[transition-state theory on optB88-vdW//r2SCAN+rVV10] bare Ru(0001), reaction Hf(NEtMe)4 → Hf(NEtMe)3* + NEtMe* (Hf(NEtMe)4 = tetrakis(ethylmethylamido)hafnium) at a full inhibitor layer of butanethiol (bound by BuSH → C4H9S* + ½ H2; 5.7 per nm²), less one molecule per cell,, 1.57 nm² cell, gas at 10 Pa (remark: not checked against measurements; from a constrained structure, not a true saddle; the final products' energy is unknown; with estimated vibrations): log10 of the site-normalised net rate (s⁻¹) at 150 °C, parallel reactions not considered = -56.1, log10 of the site-normalised net rate (s⁻¹) at 250 °C, parallel reactions not considered = -46.7, log10 of the site-normalised net rate (s⁻¹) at 350 °C, parallel reactions not considered = -40.3
[transition-state theory on optB88-vdW//r2SCAN+rVV10] a-SiO2 with a surface OH coverage of 4.1 per nm², reaction O-H* + Hf(NO3)4 → O-Hf(NO3)3* + HNO3 at a full inhibitor layer of (dimethylamino)trimethylsilane (bound by SiMe3(NMe2) + H* → SiC3H9* + C2H7N; 2.8 per nm²), less one molecule per cell,, 1.45 nm² slab cell, gas phase at 10 Pa (remark: not checked against measurements; one patch of a glass that a learned potential made; the slab has a lower form; with estimated vibrations): log10 of the site-normalised net rate (s⁻¹) at 150 °C, parallel reactions not considered = 2.8, log10 of the site-normalised net rate (s⁻¹) at 250 °C, parallel reactions not considered = 2.8, log10 of the site-normalised net rate (s⁻¹) at 350 °C, parallel reactions not considered = 2.7
[transition-state theory on rev-vdW-DF2//r2SCAN+rVV10] amorphous Si3N4 film surface with NH2 and NH site densities of 4.3 and 4.3 nm⁻², respectively, reaction [C2F3O2]* + HfCl4 → Cl* + [C2F3O2]HfCl3 at a full inhibitor layer of CF3COOH (bound by CF3COOH + NH2* → C2O2F3* + NH3; 3.4 per nm²), 1.16 nm² slab cell, gas phase at 10 Pa (remark: not checked against measurements; its edge-sharing tetrahedra may be unusually reactive; one patch of a glass that a learned potential made; the slab has a lower form; with estimated vibrations): log10 of the site-normalised net rate (s⁻¹) at 150 °C, parallel reactions not considered = -15.8, log10 of the site-normalised net rate (s⁻¹) at 250 °C, parallel reactions not considered = -13.1, log10 of the site-normalised net rate (s⁻¹) at 350 °C, parallel reactions not considered = -11.3
[transition-state theory on r2SCAN+rVV10] bare W(110) slab, reaction SiH3(nBu) → SiH2(nBu)* + H* (SiH3(nBu) = butylsilane), 1.13 nm² slab cell, gas phase at 10 Pa (remark: this method missed its lab check on sticking probabilities; an upper limit; no saddle was found): log10 of the site-normalised net rate (s⁻¹) at 150 °C, parallel reactions not considered = 4.4, log10 of the site-normalised net rate (s⁻¹) at 250 °C, parallel reactions not considered = 4.4, log10 of the site-normalised net rate (s⁻¹) at 350 °C, parallel reactions not considered = 4.4, log10 of the site-normalised net rate (s⁻¹) at 450 °C, parallel reactions not considered = 4.3
[transition-state theory on rev-vdW-DF2//r2SCAN+rVV10] clean TiN(100), reaction SiH2I2 → SiH2I* + I* at a full inhibitor layer of aniline (bound by aniline → C6H6N* + ½ H2; 4.5 per nm²), 1.78 nm² slab cell, gas phase at 10 Pa (remark: not checked against measurements; from a constrained structure, not a true saddle; the product can fall back, so it assumes a further step that takes 1 s; the top may be a constrained point on the way into the layer; with estimated vibrations): log10 of the site-normalised net rate (s⁻¹) at 250 °C, parallel reactions not considered = -18.4, log10 of the site-normalised net rate (s⁻¹) at 400 °C, parallel reactions not considered = -17.2, log10 of the site-normalised net rate (s⁻¹) at 550 °C, parallel reactions not considered = -16.4
[transition-state theory on optB88-vdW//r2SCAN+rVV10] a-HfO2 with a surface OH coverage of 6.7 per nm², reaction O-H* + SiH4 → O-SiH3* + H2, 1.19 nm² slab cell, gas phase at 10 Pa (remark: r2SCAN+rVV10 missed its lab check on sticking probabilities; one patch of a glass that a learned potential made): log10 of the site-normalised net rate (s⁻¹) at 150 °C, parallel reactions not considered = -3.6, log10 of the site-normalised net rate (s⁻¹) at 250 °C, parallel reactions not considered = -2.7, log10 of the site-normalised net rate (s⁻¹) at 350 °C, parallel reactions not considered = -2.0, log10 of the site-normalised net rate (s⁻¹) at 450 °C, parallel reactions not considered = -1.5
[transition-state theory on optB88-vdW//r2SCAN+rVV10] a-Al2O3 with a surface OH coverage of 7.2 per nm², reaction O-H* + CoCp2 → O-Co(C5H5)* + CpH (CoCp2 = bis(cyclopentadienyl)cobalt), 1.11 nm² slab cell, gas phase at 10 Pa (remark: r2SCAN+rVV10 missed its lab check on sticking probabilities; a spin crossing wasn't calculated; its electronic state is in doubt; one patch of a glass that a learned potential made; the slab has a lower form): log10 of the site-normalised net rate (s⁻¹) at 150 °C, parallel reactions not considered = -9.1, log10 of the site-normalised net rate (s⁻¹) at 250 °C, parallel reactions not considered = -6.6, log10 of the site-normalised net rate (s⁻¹) at 350 °C, parallel reactions not considered = -5.0, log10 of the site-normalised net rate (s⁻¹) at 450 °C, parallel reactions not considered = -3.8
[transition-state theory on r2SCAN+rVV10] bare Cu(111), reaction Ru(tmm)(CO)3 → Ru(tmm)(CO)2* + CO* (Ru(tmm)(CO)3 = tricarbonyl(trimethylenemethane)ruthenium) at a full inhibitor layer of acetylacetone (enol) (bound by Hacac → C5H7O2* + ½ H2; 2.7 per nm²), 1.48 nm² cell, gas at 10 Pa (remark: not checked against measurements; from a constrained structure, not a true saddle; the inhibitors move aside, over an unknown barrier; the product can fall back, so it assumes a further step that takes 1 s; the top may be a constrained point on the way into the layer; with estimated vibrations): log10 of the site-normalised net rate (s⁻¹) at 150 °C, parallel reactions not considered = -6.4, log10 of the site-normalised net rate (s⁻¹) at 250 °C, parallel reactions not considered = -5.5, log10 of the site-normalised net rate (s⁻¹) at 350 °C, parallel reactions not considered = -5.9